PtSn₂S₃Se₃ [P3m1, trigonal], uniaxial [11̄00] strain of -0.5%
functional: HSE06+D3
mean transverse strain ε_trans: 0.167 %

ordered Sc₀.₅Al₂.₅BN₄ [P3m1, trigonal]
functional: LAK
atomic volume: 10 Å³ per atom